tetragonal Ba3 Na2 [I4/mmm]; r2SCAN+rVV10; largest atomic moment 0.06 μB; magnetisation 0.00 T; size of the spin polarisation at Fermi level 0.00 %; lead of parallel spins over the best other order -28 meV per magnetic atom
orthorhombic Ho3 S1 Tl1 [Pnma]; r2SCAN+rVV10 (remark: 4f moments left out; the magnetic order is undecided); largest atomic moment 0.08 μB; magnetisation 0.07 T; size of the spin polarisation at Fermi level 8 %
rhombohedral H4 K2 Mn3 O12 P4 [R-3m]; r2SCAN+U; largest atomic moment 4.31 μB; magnetisation 0.00 T; lead of parallel spins over the best other order -15 meV per magnetic atom
orthorhombic La1 Mo1 O3 [Pnma]; r2SCAN+U+rVV10; largest atomic moment 1.65 μB; magnetisation 0.00 T; lead of parallel spins over the best other order -96 meV per magnetic atom
triclinic Ca3 Ni1 Sr1 [P-1]; r2SCAN (remark: the magnetic order is undecided); largest atomic moment 0.06 μB; magnetisation 0.01 T; size of the spin polarisation at Fermi level 5 %; lead of parallel spins over the best other order 2 meV per magnetic atom
tetragonal Sb1 Ti2 Zr1 [P42/mmc]; r2SCAN; largest atomic moment 0.78 μB; magnetisation 0.00 T; size of the spin polarisation at Fermi level 0.00 %; lead of parallel spins over the best other order -10 meV per magnetic atom
trigonal P2 S1 U3 [P-3m1]; r2SCAN; largest atomic moment 2.32 μB; magnetisation 0.69 T; size of the spin polarisation at Fermi level 10 %; lead of parallel spins over the best other order 34 meV per magnetic atom
cubic Al1 Co4 Zr1 [F-43m]; r2SCAN; largest atomic moment 1.59 μB; magnetisation 0.80 T; size of the spin polarisation at Fermi level 51 %; lead of parallel spins over the best other order 43 meV per magnetic atom
LiGdCl4 [I41/a]; r2SCAN (remark: the magnetic order is undecided); largest atomic moment 6.97 μB; magnetisation 0.59 T; lead of parallel spins over the best other order 0.0 meV per magnetic atom
hexagonal Co1 Ru3 [P-6m2]; r2SCAN; largest atomic moment 1.82 μB; magnetisation 0.37 T; size of the spin polarisation at Fermi level 15 %; lead of parallel spins over the best other order 22 meV per magnetic atom
orthorhombic O4 Ti1 V1 [C2221]; r2SCAN+U; largest atomic moment 0.81 μB; magnetisation 0.17 T; lead of parallel spins over the best other order 1 meV per magnetic atom
rhombohedral Ba3 Fe2 O6 [R-3]; r2SCAN; largest atomic moment 3.52 μB; magnetisation 0.00 T; lead of parallel spins over the best other order -244 meV per magnetic atom